* rock-salt CTa in Fm-3m, no. 225, neutral vacancy on the C sublattice, 32 atoms/cell: PBEsol density of states within about 0.4 eV of the Fermi level 0.325 states/eV per atom
* monoclinic Ge2Pd3SiTaTi2 in Pm, no. 6: PBEsol density of states within about 0.4 eV of the Fermi level 0.570 states/eV per atom, energy of mixing from Ti2TaPd3Ge3 and Ti2TaPd3Si3 in the Amm2 structure 0.869 meV/atom
* cubic AgAu2Sn in Fm-3m, no. 225: PBEsol density of states within about 0.4 eV of the Fermi level 0.241 states/eV per atom
* epsilon-CW2, substitutional S impurity at the C site (site 1 of 2), 1/9 substitution: PBE density of states within about 0.4 eV of the Fermi level 0.528 states/eV per atom
* tetragonal MoNW in I-4m2, no. 119, neutral Mo-on-W antisite defect, 30 atoms/cell: r2SCAN density of states within about 0.4 eV of the Fermi level 0.585 states/eV per atom
* ReMoO6 in P4mm, F substituting for O (next to 2 Re), 16.7% F: r²SCAN+rVV10 density of states within about 0.4 eV of the Fermi level 0.303 states/eV per atom
* filled skutterudite Fe4LaP12, neutral vacancy on the P sublattice, 34 atoms/cell: r2SCAN density of states within about 0.4 eV of the Fermi level 0.183 states/eV per atom
* Ta2W3N5 in P-6m2: r2SCAN density of states within about 0.4 eV of the Fermi level 0.372 states/eV per atom
* NaPt3B in P6/mmm: rev-vdW-DF2 density of states within about 0.4 eV of the Fermi level 0.292 states/eV per atom
* AlB2-type B2Ti in P6/mmm, no. 191: r2SCAN density of states within about 0.4 eV of the Fermi level 0.123 states/eV per atom
* HfZrSi2 in P21/c: r²SCAN+SOC density of states within about 0.4 eV of the Fermi level 0.257 states/eV per atom
* monoclinic ordered Hf0.6Zr0.4N in C2/m, no. 12, neutral Hf-on-Zr antisite defect, 30 atoms/cell: PBEsol density of states within about 0.4 eV of the Fermi level 0.313 states/eV per atom